Computed values

At the PBEsol on HSE06 geometries level, a vacancy of C next to interstitial H in 4H-SiC in P63mc (4H polytype, charge 0, spin 1/2, on the quasi-cubic site of C, about Cs symmetry, nucleus: H with 2 Si at 1.56 to 1.75 Å, part of the defect, 1.75 Å from the atom with the most spin) shows a ¹H Fermi contact coupling of -30.6 MHz, a T(¹H) (A∥ = A_iso + 2T) of 17.3 MHz and a spin-up minus spin-down electron count in the atom's Voronoi cell of 0.140 electrons. At the r2SCAN ΔSCF level, the point defect Al_Ge in alpha-quartz GeO₂ in No. 152 (charge -1, atom: O with 1 Ge at 1.71 Å and 1 Al at 1.75 Å, 1.8 Å from the defect) (remark: such values missed their lab check) shows a ΔBE(O 1s) vs. defect-free bulk of -1.66 eV, an O 1s initial-state CLS vs. defect-free bulk of -1.88 eV and a final-state contribution to the O 1s core-level shift relative to the perfect crystal of 0.22 eV. At the PBE0-D3(BJ) level, the gas-phase reaction SbCl2(OSiMe3) → SbCl2 + OSiMe3 (remark: not checked against measurements) shows a bond dissociation enthalpy, ΔH_298 of 362.2 kJ mol⁻¹ and an entropy of reaction at 298 K and 1 bar of 185 J/(mol K). At the r2SCAN+rVV10 level, the reconstructed fluorinated monoclinic HfO₂(1̄11) surface bearing F, after replacement of 0.8 O atoms per nm² with 2 F each (1.31 nm² supercell) (remark: a rebuilt layer, which a real surface needn't reach) shows an Ev of the slab's upper half relative to E_vac of -10.32 eV and a LUMO level of the upper half of the slab relative to vacuum of -4.38 eV. At the ωB97M-V//ωB97X-D3(BJ) level, gaseous GeMe3(SiMe3) (name: trimethyl(trimethylsilyl)germane) (remark: not checked against measurements) shows an ionization energy without geometry relaxation of 8.60 eV and an adiabatic IE of 7.75 eV. At the rev-vdW-DF2 level, a stack of α-In2Se3-type Ga2Se3 (fourfold side down), α-In2Se3-type Ga2Se3 (fourfold side down) and α-In2Se3-type Ga2Se3 (fourfold side up) (bottom to top) in AbBcA BaAcB AcBbA stacking (stacking listed bottom to top, anions in uppercase) (remark: not checked against measurements; rough, as the gap is nearly or fully closed) shows a vacuum-aligned VBM (upper-side vacuum) of -5.033 eV and an energy of the conduction band bottom with the top-side vacuum level set to zero of -4.986 eV. At the r2SCAN ΔSCF level, a Ge_Si-Fᵢ pair in alpha-quartz SiO₂ (charge -1, atom: O with 1 Si at 1.62 Å and 1 Ge at 1.79 Å, 1.8 Å from the defect) (remark: such values missed their lab check) shows a ΔBE(O 1s) vs. defect-free bulk of -1.92 eV, an O 1s initial-state CLS vs. defect-free bulk of -1.41 eV and a final-state contribution to the O 1s core-level shift relative to the perfect crystal of -0.51 eV. At the r2SCAN+rVV10 level, polar orthorhombic (Pca21) HfO2 with Ce on 6.25% of the cation sites (clamped to the polar phase's (001) plane at -2% biaxial strain, in its own lowest orientation, one quasi-random Hf30Ce2O64 cell) (remark: not checked against measurements) shows a shortest axis of the pseudocubic unit cell of 4.945 angstrom, an intermediate pseudo-cubic cell parameter of 5.147 angstrom and a longest cell edge in the pseudocubic setting of 5.271 angstrom. At the HISS level, Ge_In-H complex near the a-HfO₂/a-In₂O₃ interface (3.1 Å into the a-In₂O₃ from interface 1) (remark: one site in one model; not checked against measurements) shows a binding energy Eb referenced to an isolated H atom, positive for a bound state, with the defect charge unchanged at +2 of 4.78 eV. At the transition-state theory on HSE06-D3(BJ)//r2SCAN+rVV10 level, the reaction H(g) + Cl* → HCl(g) (abstraction by a radical) at a surface Si atom that is rebonded to a step on Cl-terminated Si(001)-(2×1) with rebonded SB steps (4.73 nm² supercell) (remark: r2SCAN+rVV10 missed its lab check on barriers) shows a common logarithm of the barrier-crossing frequency per free site, in s⁻¹, from the gas at 1 Torr and 400 °C of 3.3, a common logarithm of the barrier-crossing frequency per free site, in s⁻¹, from the gas at 1 Torr and 600 °C of 4.0, a common logarithm of the barrier-crossing frequency per free site, in s⁻¹, from the gas at 1 Torr and 800 °C of 4.4 and a common logarithm of the barrier-crossing frequency per free site, in s⁻¹, from the gas at 1 Torr and 1000 °C of 4.6. At the r²SCAN level, the point defect Al_Si in Ni1 Si2 in No. 225 (remark: the real crystal may never be dilute in its defects) shows a point-defect relaxation volume from a 192-site supercell calculation of 0.2 Å³, a shortest defect–Ni distance of 2.39 angstrom and a Bader charge on the Al point-defect atom of 2.20 e. According to PBE0-D3(BJ)//ωB97X-D3(BJ), the gas-phase dissociative electron attachment e⁻ + CoHF2 → CoF2 + H⁻ (remark: not checked against measurements) has a thermochemical threshold at 0 K of 0.59 eV. At the r2SCAN+rVV10 with PBEsol's Born charges and ε∞ level, anatase-type TiO₂ (pseudomorphic (001) layer, biaxial strain ε∥ = -1%, I41/amd, indexed on the ideal anatase cell with b ≥ a, one domain, constant-strain conditions at 0 K) (remark: this method missed its lab check) shows a mean static relative permittivity of 40.7, a total (electronic + ionic) out-of-plane dielectric constant of 27.8, a static dielectric constant ε0 in the a direction of 47.2, an εb(0) of 47.2 and an εc(0) of 27.8. At the scalar-relativistic r2SCAN level, a two-atom system of uncharged Kr and Cs in free space (lowest electronic state obtained, classical binary collision, repulsive part of the potential only, cesium on krypton at rest, incident energy in the lab frame) (remark: not checked against measurements) shows a nuclear stopping cross-section Sn(E) at E = 259 eV of 749 eV Å², a nuclear stopping cross-section Sn(E) at E = 776 eV of 1310 eV Å², a nuclear stopping cross-section Sn(E) at E = 2586 eV of 2300 eV Å² and a nuclear stopping cross-section Sn(E) at E = 7758 eV of 3600 eV Å². According to r2SCAN+rVV10, P42/nmc ZrO₂ containing 3.12% uncompensated V_O per O site (epitaxially constrained to the polar phase's +2% biaxially strained (111) plane, in its own most stable orientation, Zr₃₂O₆₂ cell) (remark: not checked against measurements) has an average ion-clamped dielectric constant ε∞ of 5.52. According to ωB97M-V/SMD//B3LYP-D4, Si–O bond cleavage by aqueous NH₂O⁻ in the low-k organosilicate cluster model Si(OSiH₃)₂(CH₃)-OSiH₃ (extra explicit waters: 3, etchant: 1 M, mechanism: associative) (remark: this method missed its lab check) has a ΔG(separated reactants → reactant complex) at 25 °C of 35.6 kJ mol⁻¹, a Gibbs free energy change at 25 °C from the separated reactants to transition state 1 (Si-O bond-forming step) of 40.2 kJ mol⁻¹, a Gibbs free energy change for forming the intermediate adduct from the separated reactants at 25 °C of 5.0 kJ mol⁻¹, a Gibbs free energy change ΔG on going from the separated reactants to the second TS (Si–O scission) at 25 °C of 42.8 kJ mol⁻¹ and a G(product complex) − G(separated reactants) at 25 °C of 8.3 kJ mol⁻¹. According to LAK + Boltzmann transport with a constant mean free path, alpha′-Ag₃In (after r2SCAN structural relaxation) (remark: the same calculation in r2SCAN missed its lab check) has an ordinary low-field Hall coefficient RH at 295 K (negative for electrons) of -0.053 ×10⁻¹⁰ m³/C. According to r²SCAN, a Zn atom (bonded to 5 O; 2.87 Å from the defect) at interstitial H (charge +1; as a hydroxyl; nearest metals Zn at 2.2 Å, Zn at 2.3 Å, In at 2.7 Å, In at 2.8 Å and Zn at 2.9 Å) in amorphous In-Zn oxide (In:Zn = 1:3) (remark: such values missed their lab check; a learned potential made the glass) has a ⁶⁷Zn C_Q of 18.1 MHz and an asymmetry parameter of the nuclear quadrupole interaction of 0.83. At the r2SCAN with HSE06 band edges level, the point defect Coᵢ in cuprite Cu₂O (μi = μi(pure element) for every species) (remark: a lower state may be missing; not checked against measurements) shows a defect formation enthalpy with the Fermi energy at midgap of 2.18 eV and an energetically most favorable charge state, Fermi level halfway between VBM and CBM of 1 e. According to DD-PBE0, O_i defect in amorphous In-Ga-Zn oxide, cation ratio In:Ga:Zn = 1:2:1 (Fermi energy at EC, chemical potential set by ½O₂) (remark: a learned potential made the glass; not checked against measurements, and a related check on crystals missed) has a root-mean-square deviation of the formation energy from its site average, charge 0 of 0.21 eV and a root-mean-square deviation of the formation energy from its site average, charge -2 of 0.37 eV. At the RPBE level, one adsorbed Mo atom at a step along the close-packed direction of Mo(110) with an alternating Mo–Zn edge (remark: the same calculation in r2SCAN+rVV10 missed its lab check on barriers; the adatom is metastable, as it's lower once it enters or rearranges the surface; the added element's arrangement is assumed) shows a diffusion barrier for hops on the terrace above the step of 0.572 eV, an Ed for hopping along the lower side of the step edge of 0.700 eV, a downhill hopping barrier across the step, from the upper edge of 2.019 eV, an Ehrlich–Schwoebel barrier for hopping (step-descent saddle energy minus terrace saddle energy) of 1.899 eV, an exchange barrier for interlayer transport down the step, measured from the upper-edge site of 0.561 eV and an ESB for descent by exchange (descent transition state relative to terrace transition state) of 0.440 eV. According to RPBE//rev-vdW-DF2, CH₃CHCH/Cu(111) (remark: the same calculation in rev-vdW-DF2 missed its lab check) has a reaction energy of formation from gaseous CH₄ and gaseous H₂ of 4.14 eV. According to HSE06 on r2SCAN geometries, a Zn atom (bonded to 4 O at 1.94 to 2.07 Å) in amorphous In-Ga-Zn oxide (In:Ga:Zn = 5:1:6) (defect-free, quenched sample 2) (remark: such values missed their lab check; a learned potential made the glass) has a ⁶⁷Zn C_Q of 34.1 MHz. At the LDA on r2SCAN+rVV10 geometries level, a nonpolar o-phase (Pbcn) ZrO₂ (111) film with 8 layers of metal ions and vacuum on both sides (indexed with a = 5.0 Å, b = 5.6 Å, c = 5.2 Å, no adsorbates) (remark: not checked against measurements) shows a relative energy of the parent bulk polymorph, referenced to bulk monoclinic P21/c of 198.1 meV per cation.